* clean (110) surface of molybdenum, reaction C4H10N* → C4H9* + HN* at a full inhibitor layer of butylamine (bound by BuNH2 → C4H10N* + ½ H2; 5.9 per nm²), 1.54 nm² cell: r²SCAN+rVV10 dTS(N–C) of the bond cleaved in the reaction 2.05 Å, lower bound on the imaginary frequency of the transition state 560 1/cm, ZPE correction to the barrier -0.13 eV
* otherwise H-covered 4H-SiC(0001) with bilayer steps, reaction NH3(g) → NH2* + H* (dissociative adsorption) at two neighbouring atoms of a step's edge (bare C and bare C), 2.62 nm² cell: r²SCAN+rVV10 transition-state interatomic distance of the N–C bond made in the reaction 1.52 Å, transition-state interatomic distance of the H–C bond made in the reaction 1.65 Å, TS bond length of the N–H bond that is cleaved 1.27 Å, lower bound on the imaginary frequency of the transition state 1223 1/cm